glassy As2Se3, one He atom, diffusion bottleneck in a single cell, its center 2.32 Å from the closest atom of the guest-free glass, closest contact d(He–As) = 2.68 Å by r2SCAN+rVV10 (remark: not checked against measurements; a learned potential made the glass) → permeation energy barrier ΔE_perm (top of the easiest pathway through the glass, with the free gas as zero) 0.43 eV, percolation barrier for diffusion through the glass, measured from the deepest site 0.43 eV, ZPE correction to the activation energy of permeation 0.04 eV
glassy InGaZnO4, one Kr atom, at one cell's bottleneck, in a ring of 3 Ga, 2 In, 1 Zn and 6 O atoms, centred 0.95 Å from the nearest atom of the undisturbed glass, closest contact Kr to Zn 2.45 Å by r2SCAN+rVV10 (remark: not checked against measurements; a learned potential made the glass; bonds of the glass change; one of the path's saddles is unconfirmed, so the barrier may be too low; a lower path may be missing) → permeation energy barrier ΔE_perm (top of the easiest pathway through the glass, with the free gas as zero) 4.25 eV, ZPE correction to the activation energy of permeation 0.02 eV
reduced-density amorphous SiO2, one NO molecule, diffusion bottleneck in a single cell, its center 3.23 Å from the closest atom of the guest-free glass, closest contact d(N–O) = 3.22 Å by r2SCAN on r2SCAN+rVV10 geometries (remark: not checked against measurements; the glass is a bond-switching model; the search can miss sites where the gas takes an electron or reacts; the top is approximate, as no saddle converged) → permeation energy barrier ΔE_perm (top of the easiest pathway through the glass, with the free gas as zero) -0.07 eV, percolation barrier for diffusion through the glass, measured from the deepest site 0.06 eV
a-SiO2 with OH:Si = 1:6 (Si36O75H6 cell), one Cl2 molecule by r2SCAN on r2SCAN+rVV10 geometries (remark: not checked against measurements; the glass is a bond-switching model; in some cells a lower path may be missing, or counted from a lower form of the glass) → median permeation barrier over 5 cells (highest point on the lowest-barrier path through the glass, relative to the free gas) 1.68 eV, overall diffusion barrier along the optimal minimum-energy path (MEP) through the glass, referenced to the lowest-energy site (5-cell median) 1.89 eV
glassy ZrSiO4, one Ar atom, at one cell's bottleneck, in a ring of 2 Zr, 3 Si and 5 O atoms, centred 1.68 Å from the nearest atom of the undisturbed glass, closest contact Ar to O 2.59 Å by PBE0-D3(BJ) on r2SCAN+rVV10 geometries (remark: not checked against measurements; a learned potential made the glass; bonds of the glass change) → permeation energy barrier ΔE_perm (top of the easiest pathway through the glass, with the free gas as zero) 2.47 eV, percolation barrier for diffusion through the glass, measured from the deepest site 2.15 eV
glassy GeSe2, one He atom, at one cell's bottleneck, in a ring of 10 Ge and 10 Se atoms, centred 2.5 Å from the nearest atom of the undisturbed glass, closest contact He to Se 2.70 Å by r2SCAN+rVV10 (remark: not checked against measurements; a learned potential made the glass) → permeation energy barrier ΔE_perm (top of the easiest pathway through the glass, with the free gas as zero) 0.21 eV, percolation barrier for diffusion through the glass, measured from the deepest site 0.22 eV, ZPE correction to the activation energy of permeation 0.03 eV
glassy Zr2Al2O7, one Kr atom, at one cell's bottleneck, in a ring of 2 Al, 3 Zr and 5 O atoms, centred 1.44 Å from the nearest atom of the undisturbed glass, closest contact Kr to O 2.47 Å by r2SCAN+rVV10 (remark: not checked against measurements; a learned potential made the glass; bonds of the glass change; a lower path may be missing) → permeation energy barrier ΔE_perm (top of the easiest pathway through the glass, with the free gas as zero) 7.22 eV, percolation barrier for diffusion through the glass, measured from the deepest site 4.43 eV, ZPE correction to the activation energy of permeation 0.03 eV
amorphous Y2Si2O7, one Ar atom by rev-vdW-DF2 on r2SCAN+rVV10 geometries (remark: not checked against measurements; a learned potential made the glass; in some cells one of the path's saddles is unconfirmed, so the barrier may be too low, or a lower path may be missing) → median permeation barrier over 5 cells (highest point on the lowest-barrier path through the glass, relative to the free gas) 3.70 eV, overall diffusion barrier along the optimal minimum-energy path (MEP) through the glass, referenced to the lowest-energy site (5-cell median) 3.00 eV